Q: What does r²SCAN give for tetragonal MnFePd5Cd (No. 123)?
A: The formation energy per atom is -0.30 eV per atom.

Q: What does r²SCAN give for rhombohedral K3Mn2O8 (No. 166)?
A: The formation energy per atom is -1.73 eV per atom.

Q: What does HSEsol give for monoclinic Bi11Sc12O44(PO4) (No. 5)?
A: The formation energy per atom is -2.11 eV per atom.

Q: What does r²SCAN give for monoclinic Ba2SiTe4 (No. 11)?
A: The formation energy per atom is -1.28 eV per atom.

Task: estimate the r²SCAN result for tetragonal Pd7TlGe2 (No. 139).
Answer: formation energy per atom -0.41 eV per atom

Task: estimate the optB86b-vdW result for trigonal ordered InSe0.5S0.5 (No. 156).
Answer: formation energy per atom -0.40 eV per atom

Q: What does r²SCAN give for Bi3InO6 (Cmc21)?
A: The formation energy per atom is -1.34 eV per atom.

Task: estimate the HSE06+D3 result for AgHg2InS4 (Cm).
Answer: formation energy per atom -0.36 eV per atom

Q: What does GGA-PBEsol give for orthorhombic SrIrIn2 (No. 63)?
A: The formation energy per atom is -0.41 eV per atom.

Q: What does r2SCAN+rVV10 give for monoclinic Li2CoAlO4 (No. 12)?
A: The formation energy per atom is -2.41 eV per atom.

Task: estimate the r2SCAN+rVV10 result for orthorhombic CsPr2Ag3Te5 (No. 63).
Answer: formation energy per atom -1.07 eV per atom

Q: What does r²SCAN give for tetragonal Ba3ZnON2 (No. 123)?
A: The formation energy per atom is -1.22 eV per atom.

Task: estimate the optB86b-vdW result for alpha-Na2MgPb.
Answer: formation energy per atom -0.17 eV per atom

Q: What does r²SCAN give for orthorhombic Ta2Nb3B6 (No. 65)?
A: The formation energy per atom is -0.86 eV per atom.

Task: estimate the r2SCANh result for tetragonal Sr15MgGe16O48 (No. 107) (non-spin-polarized).
Answer: formation energy per atom -2.41 eV per atom

Task: estimate the r²SCAN result for triclinic La7ScNb24O72 (No. 1) (non-spin-polarized).
Answer: formation energy per atom -3.10 eV per atom

Q: What does r2SCANh give for calcite-type InBO3 (R-3c)?
A: The formation energy per atom is -2.31 eV per atom.

Q: What does r2SCAN+rVV10 give for monoclinic Sc3NiSi3 (No. 12)?
A: The formation energy per atom is -0.90 eV per atom.

Task: estimate the r²SCAN result for orthorhombic MgHf2N (No. 63).
Answer: formation energy per atom -0.91 eV per atom

Task: estimate the B3LYP result for Y8V7SiO32 (I-4).
Answer: formation energy per atom -3.25 eV per atom

Q: What does HSE06 give for tetragonal Sm2Bi2Ti3O12 (No. 139)?
A: The formation energy per atom is -2.78 eV per atom.

Task: estimate the r²SCAN result for trigonal Na2Ba6Nb2O9(PO4)2 (No. 164).
Answer: formation energy per atom -3.05 eV per atom

Task: estimate the r2SCAN0 result for Hf7Sn8VF48 (I4/mmm).
Answer: formation energy per atom -3.39 eV per atom

Q: What does r2SCAN+rVV10 give for hexagonal LiMgSb (No. 186)?
A: The formation energy per atom is -0.61 eV per atom.